First-principles data

formula & symmetry & case & functional & remark & result & lab value \\
\hline
Zr4MoGe3 & I4/mcm & (411) surface & r2SCAN & - & surface energy 1.9 J/m2 & - \\
Bi6WO12 & R-3 & - & r²SCAN+rVV10 & - & bulk modulus 82 GPa & - \\
hexagonal Ru₇Ta & P6̄m2 & - & r2SCAN & - & shear modulus 165 GPa; Young's modulus 422 GPa & - \\
rhombohedral VAl₃O₆ & R3 & ion: Cu, by: interstitial, directions: 1 & a learned potential (on structures that it relaxed and DFT didn't) & - & migration barrier for interstitial Cu along the easiest path, by a learned potential 2.33 eV & - \\
tetragonal Ga₈Nb₈TiSb₇ & P4mm & - & r²SCAN+rVV10 & - & shear modulus 75 GPa; Young's modulus 187 GPa & - \\
PdTe3 & P-3m1 & (01-12) surface & r²SCAN+rVV10 & perhaps lowered by a distortion & surface energy 0.5 J/m2 & - \\
tetragonal tristrontium silicate (Sr₃SiO₅) & I4/mcm & - & r2SCAN & - & magnetic moment 0.0 μB/atom & - \\
Fe2CoSn3 & Cmmm & (010) surface & r2SCAN & - & work function 4.3 eV & - \\
trigonal Zn₂SbB₃O₉ & P3̄c1 & - & r²SCAN+rVV10 & - & density 4.92 g/cm³; energy above competing phases 64 meV/atom; cohesive energy 5.45 eV/atom & - \\
rhombohedral Mo₁₂Mg₄CuLi₃Na₁₂O₄₈ & R3̄ & (112̄0) face & r2SCAN & - & surface energy 0.6 J/m2 & - \\
stannite CdCu₂SiTe₄ & I4̄2m & - & HSE06 & - & calculated least direct gap 1.32 eV; calculated band gap with spin-orbit coupling 1.07 eV & - \\
orthorhombic Hg₃Cs₂C₂₂ & Cmmm & - & r2SCAN & - & volume 14 Å³/atom & - \\
monoclinic GaZnMgS₃Cl & Pc & - & r²SCAN+U, scaled to measurement & - & energy of Mn²⁺'s emission from r2SCAN+U 1.72 eV & - \\
alpha-zinc phosphide & P4₂/nmc & - & r2SCAN & - & calculated least direct gap 0.68 eV & band gap = 1.5 eV (300 K, direct) \\
triclinic TiAlRbO₄ & P1̄ & - & r²SCAN+rVV10 & - & volume 13 Å³/atom & - \\
tetragonal Sr₄As₂S & I4̄2d & - & HSE06 & - & calculated band gap 2.1 eV & - \\
triclinic TaIn₃O₇ & P1̄ & - & r2SCAN & - & bulk modulus 168 GPa & - \\
monoclinic VCuTlCsTe₄ & Cc & - & r²SCAN+rVV10 & - & calculated band gap 0.7 eV & - \\
tetragonal Zn₃CuS₄ & I4̄2m & - & r2SCAN & - & density 4.24 g/cm³; energy above competing phases 60 meV/atom; cohesive energy 3.27 eV/atom; states at Fermi level 0.53 per eV per atom & - \\
orthorhombic lead uranate (PbUO₄) & Pbcm & (100) face & r2SCAN & - & ionization potential 5.3 eV & - \\
monoclinic BiLi₂AsS₄ & P2₁ & - & HSE06 & - & calculated least direct gap 2.41 eV & - \\
Ni24Pt7AuGe30SiB & P1 & - & r2SCAN & - & density 9.62 g/cm³; energy above competing phases 39 meV/atom; cohesive energy 4.68 eV/atom; states at Fermi level 0.30 per eV per atom & - \\
monoclinic RbMg₆BF₁₆ & C2/m & - & r2SCAN & - & shear modulus 21 GPa; Young's modulus 55 GPa & - \\
hexagonal AlSF & P6̄m2 & (112̄2) face & r2SCAN & - & surface energy 0.2 J/m2 & - \\
W3Ir2ZnC & Fd-3m & (311) surface & PBEsol & - & surface energy 2.7 J/m2 & - \\
orthorhombic ReTi₃₅Hf₁₂ & Amm2 & - & r2SCAN & - & calculated band gap 0.0 eV & - \\
hexagonal AlSc₃ & P6₃/mmc & - & r2SCAN & - & mean energy of a set of vacancies 1.78 eV & - \\
orthorhombic nickel tellurite (NiTeO₃) & Pbca & - & r²SCAN+U & - & formation energy -1.2 eV/atom & - \\
triclinic BiSb₄N₃₅ & P1 & - & r²SCAN+rVV10 & - & magnetic moment 0.0 μB/atom & - \\
Be2GeTe4 & I-42m & - & r²SCAN+rVV10 & - & density 5.37 g/cm³; energy above competing phases 26 meV/atom; cohesive energy 3.38 eV/atom & - \\
L12 Rh₃V & - & (211) face & r2SCAN & - & surface energy 2.8 J/m2 & - \\
triclinic In₁₄NiGe₆S₂₈ & P1̄ & - & r²SCANh & the magnetic order is undecided & magnetic moment 0.0 μB/atom & - \\